Simulation summary

Calculations on Ca6VO8 [Fm-3m] with HSE06 hybrid DFT (remark: the magnetic order is undecided) yield a largest atomic moment of 0.80 μB, a magnetisation of 0.00 T and a lead of parallel spins over the best other order of 0.0 meV per magnetic atom.
Calculations on Sr2OI2 [Ibam] with HSE06 hybrid DFT yield a computed least direct gap of 4.44 eV.
Calculations on ScPS4 [P-1] with r2SCAN+rVV10 yield a net moment of 0.00 μB per atom.
Calculations on the (1 5 0) surface of Mn3Al2B2 [Cmmm] with r2SCAN meta-GGA yield a work function of 4.94 eV.